Calculated properties

MACE-MPA-0 (machine-learned potential) gives LiIn intermetallic (R-3m) a heat of formation of -0.19 eV/atom.

SevenNet-l3i5 (machine-learned potential) predicts that iron nickel phosphide (Fe3NiP4) (Pm) has a heat of formation of -0.63 eV/atom.

AM05 gives Sr2AgGaO4 (P4/mmm) a heat of formation of -2.04 eV/atom.

SevenNet-0 (machine-learned potential) predicts that InGaScAlS6 (R3) has a heat of formation of -0.95 eV/atom.

PET-OMat-S (machine-learned potential) predicts that vanadium platinum silicide (VPtSi) (F-43m) has a heat of formation of -0.46 eV/atom.

SevenNet-l3i5 (machine-learned potential) predicts that Ru3Pd2Ge2Si3 (Cmmm) (remark: doubtful: it relaxed to a cell whose proportions differ from the given one's by over 8%) has a heat of formation of -0.35 eV/atom.

LDA predicts that aluminum tantalum oxide (AlTaO4) (Pnc2) (remark: doubtful: it includes the strain energy of another functional's geometry) has a heat of formation of -3.32 eV/atom.

LAK predicts that ordered Sn0.5Ge0.25Si0.25 (P-4m2) has a heat of formation of 0.12 eV/atom.